Calculated properties

crystal & space group & system & method & remark & defect formation energy [eV] \\
\hline
magnesium zirconium niobium oxide (MgZrNb2O8) & C2 & neutral O vacancy (site 2 of 4), 24-atom cell, from the pure elements & r2SCAN+rVV10 & - & 5.68 \\
scandium platinum zinc silicide (Sc2Pt4ZnSi3) & P-4m2 & neutral Si on the Pt site (site 2 of 3), 30-atom cell, from the pure elements & HSE & doubtful: it includes the strain energy of another functional's geometry & 1.89 \\
magnesium zinc gallium oxide (MgZnGa4O8) & C2/m & neutral Mg on the Ga site (4-fold site), 28-atom cell, from the pure elements & GGA-PBEsol & - & 0.16 \\
zinc chromium aluminum selenide (Zn2Cr3AlSe8) & R-3m & neutral Se vacancy (next to 1 Al, 2 Cr and 1 Zn), 28-atom cell, from the pure elements & HSE & doubtful: it includes the strain energy of another functional's geometry & 2.86 \\
TaWS2Se2 & R3m & neutral S vacancy (next to 3 W), 24-atom cell, from the pure elements & MACE-MPA-0 (machine-learned potential) & doubtful: it includes the strain energy of another functional's geometry & 3.30 \\
Nb2MoCN2 & P3m1 & neutral C vacancy, 24-atom cell, from the pure elements & WC & doubtful: it includes the strain energy of another functional's geometry & 2.94 \\
strontium calcium silver arsenide (SrCaAg2As2) & P-3m1 & neutral As on the Ag site, 24-atom cell, from the pure elements & GGA-PBEsol & - & 0.79 \\
K5F4Cl & R-3m & neutral Cl vacancy, 40-atom cell, from the pure elements & GGA-PBEsol & - & 4.44 \\